crystal; space group; measured; functional; result
half-Heusler MnIrSb; -; -; r²SCAN; "density 10.71 g cm⁻³; energy above the convex hull of competing phases 32 meV per atom; crystal binding energy relative to isolated atoms 4.67 eV per atom; electronic density of states at the Fermi level N(EF) 0.52 per eV per atom"
SnVO4; Cmmm; -; r2SCAN+U; "density 5.91 g cm⁻³; energy above the convex hull of competing phases 27 meV per atom"
D019 Fe3Sn; -; -; r²SCAN; "density 8.39 g cm⁻³; energy above the convex hull of competing phases 68 meV per atom; crystal binding energy relative to isolated atoms 4.23 eV per atom; electronic density of states at the Fermi level N(EF) 0.55 per eV per atom"
Zr8O2N; P-3m1; -; r2SCAN+rVV10; "density 6.36 g cm⁻³; energy above the convex hull of competing phases 104 meV per atom; crystal binding energy relative to isolated atoms 6.72 eV per atom; electronic density of states at the Fermi level N(EF) 0.81 per eV per atom"
Cu4FeS4; I-42m; -; r²SCAN; "density 4.86 g cm⁻³; energy above the convex hull of competing phases 4 meV per atom; crystal binding energy relative to isolated atoms 3.94 eV per atom; electronic density of states at the Fermi level N(EF) 0.30 per eV per atom"
PaSc3Ru3; I4mm; -; r²SCAN; "density 8.39 g cm⁻³; energy above the convex hull of competing phases 114 meV per atom; crystal binding energy relative to isolated atoms 5.84 eV per atom; electronic density of states at the Fermi level N(EF) 0.61 per eV per atom"
ZrTe2; P-3m1; density 6.38 g/cm³; vdW-DF3-opt2; "density 6.49 g cm⁻³; energy above the convex hull of competing phases -50 meV per atom; electronic density of states at the Fermi level N(EF) 0.34 per eV per atom"
PdTe; P42/m; "PdTe (P63/mmc): cohesive energy 626 kJ/mol (heats of formation); PdTe (kotulskite, nickeline type, P63/mmc): density 9.18 g/cm³"; r²SCAN; "density 7.94 g cm⁻³; energy above the convex hull of competing phases 53 meV per atom; crystal binding energy relative to isolated atoms 3.51 eV per atom; electronic density of states at the Fermi level N(EF) 0.13 per eV per atom"
CaTiGeO5; C2/c; -; r²SCAN; "density 4.12 g cm⁻³; energy above the convex hull of competing phases -11 meV per atom; crystal binding energy relative to isolated atoms 5.94 eV per atom"
CuZn2InSe4; I-42m; -; r²SCAN; "density 5.49 g cm⁻³; energy above the convex hull of competing phases 5 meV per atom; crystal binding energy relative to isolated atoms 3.12 eV per atom"
IrNb9Se20; P-1; -; r2SCAN+rVV10; "density 6.47 g cm⁻³; energy above the convex hull of competing phases 59 meV per atom; crystal binding energy relative to isolated atoms 4.99 eV per atom; electronic density of states at the Fermi level N(EF) 0.34 per eV per atom"
NaMnO2; Pmmn; density 4.2 g/cm³ (β); r2SCAN+U; "density 4.23 g cm⁻³; energy above the convex hull of competing phases -65 meV per atom"